First-principles data

K2OsO2(OH)4 [I4/mmm] was studied in r2SCAN shifted to the HSE06 gap, where its calculated E$_{onset}$ − E$_{g}$ equals 0.03 eV, its absorption threshold for vertical transitions at α = 10 μm⁻¹ equals 2.13 eV, its direct absorption coefficient at 589 nm equals 8.1 per μm and its photovoltaic efficiency limit of a 0.5 μm film from direct optical transitions equals 20.6 %.
Ba$_{4}$Cu$_{3}$In [Pmm2, No. 25] was studied in r2SCAN, where its smallest copper–copper separation d$_{min}$ equals 2.52 Å, its nearest-neighbour Cu–In distance equals 2.66 Å and its nearest-neighbour Ba–Cu distance equals 3.24 Å.
C$_{7}$H$_{8}$FNO$_{2}$S [P2$_{1}$/c, No. 14] was studied in r2SCAN+rVV10, where its hull distance equals 271 meV atom⁻¹, its cohesion energy equals 4.69 eV per atom and its ρ$_{calc}$ equals 1.60 g/cm3.
2H delafossite CuInO$_{2}$ was studied in GW (G0W0 from r2SCAN), where its QP weight at the VBM equals 0.68 and its quasiparticle residue at the bottom of the conduction band equals 0.76.